Ru_i in amorphous GeO2, charge 0, mean over cells' lowest sites | HSE06 on r2SCAN geometries (remark: not checked against measurements; a learned potential made the glass) | solution energy (atomic Ru reference) -2.78 eV